Ru2CuAl (#225)
functional: r²SCAN
computed VBM–CBM gap: 0.00 eV

RuNiAgAl2 (#107)
functional: r2SCAN+rVV10
volume: 13.5 Å³/atom

Pt4AgTiCu4 (Pmmm), at 10 GPa
functional: r²SCAN
volume: 13.4 Å³/atom

RhAsSe (#198), (111) in-plane biaxial strain of +0.75%
functional: HLE17
computed VBM–CBM gap: 0.63 eV

KMgCuS2 (P2/c), at 1.5 GPa
functional: GGA-PBEsol
remark: without LO-TO splitting
top zone-centre optical mode: 426 cm-1

WPtCu (P4/nmm)
functional: HISS+SOC
computed VBM–CBM gap: 0.00 eV

BaRhCu2 (#160)
functional: r²SCAN
formation energy: -0.12 eV atom⁻¹

YNbGe (#129)
functional: OFR2
remark: doubtful: it includes the strain energy of another functional's geometry
formation energy: -0.70 eV atom⁻¹

TiIrCu2 (#123)
functional: PET-OMat-S (machine-learned potential)
elastic constant C44: 86.10 GPa
isotropic Poisson ratio (VRH): 0.337
longitudinal acoustic velocity (polycrystalline average): 4.864 km s⁻¹
S-wave velocity of the polycrystalline material: 2.412 km s⁻¹
Debye temperature from elastic constants: 338.9 K

BaMg3Te4 (#221)
functional: LDA
remark: doubtful: the cell and its end members may not have kept one structure
alloy formation enthalpy from the Fm-3m parent compounds BaTe and MgTe: 213.1 meV/atom

IrRhCdGa (F-43m)
functional: LDA
lowest optical phonon frequency at Γ (imaginary shown as negative): 150.9 cm-1

SrMg2Pt (#160)
functional: SevenNet-l3i5 (machine-learned potential)
bulk modulus: 42 GPa

chalcopyrite AgAlSe2, uniaxial strain ∥ [100]: +1%
functional: r2SCAN+D4
strain energy: 0.270 meV/atom
applied uniaxial stress (σ > 0 for tension): 0.360 GPa

Sr2SI2 (#166)
functional: PET-OMAD-S+D3(BJ) (machine-learned potential)
formation energy: -2.16 eV atom⁻¹

ordered InTe0.25Se0.25S0.5 (#160)
functional: PET-MAD-S 1.6+D3(BJ) (machine-learned potential)
volume: 29.1 Å³/atom

Ca4BiTe2I (#139)
functional: GGA-PBEsol
remark: doubtful
ε(0): 13.9

CsGeSb (P3m1)
functional: vdW-DF3-opt2
volume: 35.4 Å³/atom

khatyrkite (Al2Cu)
functional: r²SCAN
remark: without LO-TO splitting
top zone-centre optical mode: 333 cm-1

W2RuN (P-6m2)
functional: HSE
bulk modulus: 373 GPa

YGe3 (#63), uniaxial strain ∥ [010]: -1%
functional: GGA-PBEsol
lowest optical phonon frequency at Γ (imaginary shown as negative): 59.21 cm-1

NbVPt3Zn (#139)
functional: r²SCAN
ρ: 14.85 g/cc
mean distance to the closest neighbouring atom: 2.727 Å
lattice parameter a: 3.923 Å
c: 23.09 Å
mean nearest-neighbour (NN) distance of vanadium for a coordination number of 12: 2.774 Å
mean nearest-neighbour (NN) distance of niobium for a coordination number of 12: 2.774 Å

Nb3Rh (Pm-3n)
functional: LDA
electronic density of states near the Fermi level (within about 0.2 eV): 0.794 states/eV per atom

ordered Mg0.2Hg0.2Zn0.6S0.6Te0.4 (#8)
functional: HSE
lowest optical phonon frequency at Γ (imaginary shown as negative): 32.04 cm-1

AuSnSb (#216)
functional: r²SCAN
ρ: 9.276 g/cc
mean distance to the closest neighbouring atom: 2.941 Å
lattice parameter a: 6.791 Å
average Au-site bond length (8 nearest neighbors): 2.941 Å

ordered Rb0.5Li0.5I (#63)
functional: GGA-PBEsol
volume: 38.4 Å³/atom

ordered Ga0.5Al0.5Sb (#25)
functional: LDA
lowest optical phonon frequency at Γ (imaginary shown as negative): 44.94 cm-1

Cu2SbTe (Amm2)
functional: OFR2
formation energy: 0.04 eV atom⁻¹

ordered Cd0.8Mg0.2Te (#160)
functional: r²SCAN
remark: without LO-TO splitting
top zone-centre optical mode: 263 cm-1

LaAgTe (#129), uniaxial strain ∥ [100]: +0.75%
functional: r²SCAN
lowest optical phonon frequency at Γ (imaginary shown as negative): 33.63 cm-1

LaGa2Ge2 (#164)
functional: GGA-PBEsol
formation energy: -0.46 eV atom⁻¹

ordered ZrNb0.5Ta0.5N2 (#25)
functional: AM05
electronic density of states near the Fermi level (within about 0.2 eV): 0.415 states/eV per atom

Ag2SnTeO6 (#146)
functional: HSE
lowest optical phonon frequency at Γ (imaginary shown as negative): 71.24 cm-1